Simulation summary

Crystal, Space group, System, Functional, Result
MgY3Ag4, P4/mmm, "neutral Mg vacancy, 32-atom cell", hybrid DFT (HSE06), density of states within about 0.4 eV of the Fermi level 0.607 states/eV per atom
Mg2Rh4AlSi, P4/mmm, -, hybrid DFT (HSE06), density of states within about 0.4 eV of the Fermi level 0.136 states/eV per atom
MoSi2-type Au2Al, I4/mmm, -, DFT (LDA), density of states within about 0.4 eV of the Fermi level 0.229 states/eV per atom
La2Fe2CSi2, C2/m, -, DFT (PBEsol), density of states within about 0.4 eV of the Fermi level 0.538 states/eV per atom; shear modulus (Hill average) 53.44 GPa; Young's modulus (Hill average) 136.0 GPa; Poisson's ratio (Hill average) 0.273; longitudinal speed of sound in a polycrystal 5.187 km/s; transverse speed of sound in a polycrystal 2.900 km/s
TaRuO4, I41md, -, DFT (LDA), density of states within about 0.4 eV of the Fermi level 0.415 states/eV per atom; spin polarisation near the Fermi level -5.53 %; largest spin moment on one atom 0.396 μB
Nb2CrMn3Ru6, C2/m, -, DFT (LDA), density of states within about 0.4 eV of the Fermi level 0.977 states/eV per atom; spin polarisation near the Fermi level 35.75 %; largest spin moment on one atom 2.971 μB
Ga3B5N7As, R3m, "substitutional beryllium on the boron site (Be_B) (site 3 of 5), 20% Be doping", MS0, density of states within about 0.4 eV of the Fermi level 0.145 states/eV per atom
Co5Pt3Pd2, P4/mmm, -, DFT (LDA), density of states within about 0.4 eV of the Fermi level 1.315 states/eV per atom; spin polarisation near the Fermi level -59.30 %; largest spin moment on one atom 1.837 μB
TiPt4Ni3Si8, Pm, "Co substituting for Pt (site 2 of 4), 1 in 8", DFT (r2SCAN), density of states within about 0.4 eV of the Fermi level 0.381 states/eV per atom
LaTi2FeO6, R3, "neutral antisite titanium on the lanthanum sublattice (Ti_La), periodic cell with 40 atoms", BEEF-vdW, density of states within about 0.4 eV of the Fermi level 0.444 states/eV per atom; spin polarisation near the Fermi level -66.25 %; net spin moment of the cell 13 μB; largest spin moment on one atom 3.529 μB
CoNi4Cu3, P2/m, "neutral vacant nickel site (Va_Ni) (next to 8 Cu and 4 Ni), periodic cell with 32 atoms", DFT (PBEsol), density of states within about 0.4 eV of the Fermi level 1.196 states/eV per atom; spin polarisation near the Fermi level -49.98 %; net spin moment of the cell 12.8 μB; largest spin moment on one atom 1.734 μB
CaY8, I4/mmm, "neutral interstitial carbon atom (C_i), periodic cell with 27 atoms", HSEsol, density of states within about 0.4 eV of the Fermi level 1.357 states/eV per atom
HfZrTaS6, P312, "neutral Ta interstitial, 27-atom cell", HSE06+D3(BJ), density of states within about 0.4 eV of the Fermi level 0.255 states/eV per atom
Pd2P, P31m, -, WC, density of states within about 0.4 eV of the Fermi level 0.507 states/eV per atom
MgZrPdCu, F-43m, -, r2SCAN+SOC, density of states within about 0.4 eV of the Fermi level 0.630 states/eV per atom
ZrTa3C4, C2/m, "substitutional tungsten on the tantalum site (W_Ta) (site 1 of 2), 8.33% W doping", DFT (r2SCAN), density of states within about 0.4 eV of the Fermi level 0.291 states/eV per atom
Ca2Zn4GeSi3, C222, "Ga substituting for Si (5-fold site), 1 in 9", DFT (r2SCAN), density of states within about 0.4 eV of the Fermi level 0.188 states/eV per atom
Si2CGe, Pmc2_1, "neutral vacant germanium site (Va_Ge) (site 2 of 2), periodic cell with 32 atoms", DFT (LDA), density of states within about 0.4 eV of the Fermi level 0.127 states/eV per atom
Hf3B2Bi, P6_3/mmc, "neutral interstitial nitrogen atom (N_i), periodic cell with 36 atoms", WC, density of states within about 0.4 eV of the Fermi level 0.391 states/eV per atom
Rh2ZnSn4, R-3m, "Ga substituting for Zn, 1 in 4", r2SCAN+SOC, density of states within about 0.4 eV of the Fermi level 0.405 states/eV per atom
MgZr3Ti2, P4/mmm, "neutral vacant titanium site (Va_Ti), periodic cell with 24 atoms", optB88-vdW, density of states within about 0.4 eV of the Fermi level 1.149 states/eV per atom
IrPd3Ni4Si8, Cm, "neutral vacant palladium site (Va_Pd) (next to 2 Ni, 2 Pd and 6 Si), periodic cell with 32 atoms", DFT (LDA), density of states within about 0.4 eV of the Fermi level 0.305 states/eV per atom
HfZrB4, P6/mmm, "Na substituting for Zr, 1 in 4", DFT (r2SCAN), density of states within about 0.4 eV of the Fermi level 0.134 states/eV per atom
Sr2Pd4Ga3Al, P-4m2, "neutral vacant strontium site (Va_Sr), periodic cell with 40 atoms", DFT (PBEsol), density of states within about 0.4 eV of the Fermi level 0.517 states/eV per atom
La5Ge2Te, Fmmm, "neutral antisite germanium on the tellurium sublattice (Ge_Te), periodic cell with 32 atoms", DFT (r2SCAN), density of states within about 0.4 eV of the Fermi level 1.039 states/eV per atom
(1 0 0)-oriented TiCu2 surface, Cmcm, 15.7 Å thin film, hybrid DFT (HSE06), density of states within about 0.4 eV of the Fermi level 0.613 states/eV per atom
MgPd7Sb2As2, C2/m, "neutral interstitial boron atom (B_i), periodic cell with 48 atoms", hybrid DFT (HSE06), density of states within about 0.4 eV of the Fermi level 0.326 states/eV per atom
TiPdNi2Ge2, P4mm, "substitutional gallium on the germanium site (Ga_Ge) (next to 4 Ni, 4 Pd and 1 Ti), 1/8 substitution", optB88-vdW, density of states within about 0.4 eV of the Fermi level 0.917 states/eV per atom; net spin moment of the cell 0.027 μB; largest spin moment on one atom 0.003 μB
Sc4Ru2NiGa, R-3m, "substitutional titanium on the scandium site (Ti_Sc) (next to 3 Ga, 1 Ni, 4 Ru and 6 Sc), 1/16 substitution", r2SCAN+rVV10, density of states within about 0.4 eV of the Fermi level 0.487 states/eV per atom
TiPt5P, P4/mmm, "substitutional sulfur on the phosphorus site (S_P), 1/4 substitution", SG4, density of states within about 0.4 eV of the Fermi level 0.636 states/eV per atom
Sc3SiSe2, Immm, "substitutional sulfur on the selenium site (S_Se), 25% S doping", hybrid DFT (HSE06), density of states within about 0.4 eV of the Fermi level 0.268 states/eV per atom
Sn8Si4Ge11N, Amm2, -, DFT (r2SCAN), density of states within about 0.4 eV of the Fermi level 0.189 states/eV per atom